Within r²SCAN, the neutral Ge vacancy (site 3 of 7) in Ge₇Si₂Sn₇ (#156) (48-atom simulation cell) (remark: doubtful: the moment doesn't fit the electron count, so bands are partly filled on this k-mesh) is found to have a net μ_spin per cell of 0.705 μ_B and a maximum spin magnetic moment on a single atom of 0.102 μ_B.

Within PBEsol, a Bi substitutional on Si in Al₃Co₃Si (#166) (substituted fraction x = 1/4) (remark: doubtful) is found to have a net μ_spin per cell of 2.51 μ_B.

Zr substituting for In in Ni3In (P63/mmc) (1 in 6) was studied in HSE12 (remark: doubtful), where its net μ_spin per cell equals 11.18 μ_B.

Within PBEsol, a Zn substitutional on Sc in wolframite-type scandium tantalate (substituted fraction x = 1/4) is found to have a net μ_spin per cell of 0.999 μ_B and a maximum spin magnetic moment on a single atom of 0.104 μ_B.

Within r2SCAN+D3(BJ), a Rh substitutional on Zn in copper zinc tin sulfide (Cu₂ZnSnS₄) (#121) (substituted fraction x = 1/4) (remark: doubtful: the run may have ended in a false, metastable or unconverged electronic or spin state) is found to have a net μ_spin per cell of 0.185 μ_B and a maximum spin magnetic moment on a single atom of 0.111 μ_B.

A Lu substitutional on Ta in β-NOTa (#14) (x_Lu = 6.25%) was studied in PBEsol (remark: doubtful: the moment doesn't fit the electron count, so bands are partly filled on this k-mesh), where its net μ_spin per cell equals 0.983 μ_B and its maximum spin magnetic moment on a single atom equals 0.182 μ_B.

Within PBEsol, the neutral Ni vacancy in La₂NiO₆Zn (#12) (40-atom simulation cell) (remark: doubtful: the moment doesn't fit the electron count, so bands are partly filled on this k-mesh) is found to have a net μ_spin per cell of 1.553 μ_B and a maximum spin magnetic moment on a single atom of 0.220 μ_B.

A neutral Mn vacancy in ScMnAsO (P4/nmm) (32-atom cell) was studied in HISS (remark: doubtful), where its net μ_spin per cell equals 32.99 μ_B.